DFT results

| Formula | Symmetry | System | Method | Remark | Result |
|---|---|---|---|---|---|
| KLi4TaO5 | P-1, No. 2 | - | MACE-MPA-0 (machine-learned potential) | - | B0 62 GPa |
| HfTaNbC3(11-20) surface | P3m1, No. 156 | 9.5 Å thick film | PBE | doubtful: it includes the strain energy of another functional's geometry | γ_surf 3.4 J/m² |